## HF adsorbed on Si-terminated hexagonal MoSi2(10-11)
rev-vdW-DF2 results
change in zero-point vibrational energy (ZPVE) upon adsorption: 0.03 eV
net Bader charge of the adsorbate: -0.08 e
Δφ on adsorption at 1.07 nm² per adsorbate: 0.42 eV
highest unscaled harmonic adsorbate frequency ω_max: 3563 cm^-1

## SiBr4 on tetragonal WSi2(112) with Si termination
rev-vdW-DF2 results
change in zero-point vibrational energy (ZPVE) upon adsorption: 0.02 eV
net Bader charge of the adsorbate: -0.04 e
Δφ on adsorption at 1.24 nm² per adsorbate: -0.13 eV
highest unscaled harmonic adsorbate frequency ω_max: 472 cm^-1

## Rh(CH2CHCH2)3/Rh(111) adsorption system
rev-vdW-DF2 results
change in zero-point vibrational energy (ZPVE) upon adsorption: -0.03 eV
net Bader charge of the adsorbate: 0.27 e
Δφ on adsorption at 1.57 nm² per adsorbate: -1.58 eV
highest unscaled harmonic adsorbate frequency ω_max: 3129 cm^-1

## CH3CCH adsorbed on Mo(110)
rev-vdW-DF2 results
change in zero-point vibrational energy (ZPVE) upon adsorption: 0.04 eV
net Bader charge of the adsorbate: -1.11 e
Δφ on adsorption at 1.12 nm² per adsorbate: -0.41 eV
highest unscaled harmonic adsorbate frequency ω_max: 2988 cm^-1

## Cl adatom on Si-terminated HfSi(210) (lattice parameters b < c < a)
rev-vdW-DF2 results
change in zero-point vibrational energy (ZPVE) upon adsorption: 0.03 eV
net Bader charge of the adsorbate: -0.62 e
Δφ on adsorption at 1.07 nm² per adsorbate: 0.51 eV
highest unscaled harmonic adsorbate frequency ω_max: 302 cm^-1

## HCN/Ni(111) adsorption system
rev-vdW-DF2 results
change in zero-point vibrational energy (ZPVE) upon adsorption: 0.04 eV
net Bader charge of the adsorbate: -0.74 e
Δφ on adsorption at 0.85 nm² per adsorbate: -0.31 eV
highest unscaled harmonic adsorbate frequency ω_max: 2963 cm^-1

## Al(iPr-amd)(CH3)2 adsorbed on Cu(111), iPr-amd: N,N'-diisopropylacetamidinate
rev-vdW-DF2 results
change in zero-point vibrational energy (ZPVE) upon adsorption: -0.02 eV
net Bader charge of the adsorbate: -0.01 e
Δφ on adsorption at 1.41 nm² per adsorbate: -0.39 eV
highest unscaled harmonic adsorbate frequency ω_max: 3021 cm^-1

## tmeda adsorbed on Si-terminated CoSi2(111), tmeda: tetramethylethylenediamine
rev-vdW-DF2 results
change in zero-point vibrational energy (ZPVE) upon adsorption: 0.1 eV
net Bader charge of the adsorbate: 0.00 e
Δφ on adsorption at 1.12 nm² per adsorbate: -1.93 eV
highest unscaled harmonic adsorbate frequency ω_max: 3040 cm^-1

## Al(Me-amd)I2 adsorbed on Al-terminated θ-CuAl2(001), Me-amd: N,N'-dimethylacetamidinate
rev-vdW-DF2 results
change in zero-point vibrational energy (ZPVE) upon adsorption: 0.01 eV
net Bader charge of the adsorbate: -1.83 e
Δφ on adsorption at 1.46 nm² per adsorbate: -0.23 eV
highest unscaled harmonic adsorbate frequency ω_max: 3011 cm^-1

## Al/Sc-terminated Al3Sc(111) with adsorbed CH4
rev-vdW-DF2 results
change in zero-point vibrational energy (ZPVE) upon adsorption: 0.02 eV
net Bader charge of the adsorbate: -0.06 e
Δφ on adsorption at 1.16 nm² per adsorbate: -0.21 eV
highest unscaled harmonic adsorbate frequency ω_max: 3066 cm^-1

## SiBrCl3 adsorbed on Si-terminated Mo5Si3(110)
rev-vdW-DF2 results
change in zero-point vibrational energy (ZPVE) upon adsorption: 0.02 eV
net Bader charge of the adsorbate: -0.05 e
Δφ on adsorption at 1.01 nm² per adsorbate: -0.13 eV
highest unscaled harmonic adsorbate frequency ω_max: 587 cm^-1

## Al(iPr-amd)(C2H5)2 on the Al/Co-terminated CoAl(110) surface, iPr-amd: N,N'-diisopropylacetamidinate
rev-vdW-DF2 results
remark: some starts fell apart, so it may be short-lived
change in zero-point vibrational energy (ZPVE) upon adsorption: -0.04 eV
net Bader charge of the adsorbate: -0.24 e
Δφ on adsorption at 1.6 nm² per adsorbate: -0.93 eV
highest unscaled harmonic adsorbate frequency ω_max: 3105 cm^-1

## cyclo[C(CH2)CHCHCHCH] adsorbate on the Ni-terminated δ-Ni2Si(100) facet (axes b < a < c)
rev-vdW-DF2 results
change in zero-point vibrational energy (ZPVE) upon adsorption: -0.02 eV
net Bader charge of the adsorbate: -0.39 e
Δφ on adsorption at 1.05 nm² per adsorbate: -0.71 eV
highest unscaled harmonic adsorbate frequency ω_max: 3107 cm^-1

## WO2F2/W(110) adsorption system
rev-vdW-DF2 results
change in zero-point vibrational energy (ZPVE) upon adsorption: -0.01 eV
net Bader charge of the adsorbate: -1.87 e
Δφ on adsorption at 1.14 nm² per adsorbate: 0.45 eV
highest unscaled harmonic adsorbate frequency ω_max: 634 cm^-1

## TaF4(ads) on TaSi2(10-12) with Si termination
rev-vdW-DF2 results
change in zero-point vibrational energy (ZPVE) upon adsorption: 0.03 eV
net Bader charge of the adsorbate: -0.60 e
Δφ on adsorption at 1.53 nm² per adsorbate: 0.17 eV
highest unscaled harmonic adsorbate frequency ω_max: 659 cm^-1

## CH3C(CH2)OH adsorbed on Ru(10-11)
rev-vdW-DF2 results
change in zero-point vibrational energy (ZPVE) upon adsorption: -0.02 eV
net Bader charge of the adsorbate: -0.26 e
Δφ on adsorption at 0.93 nm² per adsorbate: -0.84 eV
highest unscaled harmonic adsorbate frequency ω_max: 3425 cm^-1